Computed values

crystal & space group & functional & total magnetic moment per atom [μB/atom] \\
\hline
monoclinic AgSnP2Se6 & C2 & r2SCAN+rVV10 & 0.0 \\